Simulation summary

* Ca<sub>12</sub>N<sub>4</sub>As<sub>3</sub>P (No. 6): PET-MAD-S 1.6 (machine-learned potential) formation energy -1.3 eV per atom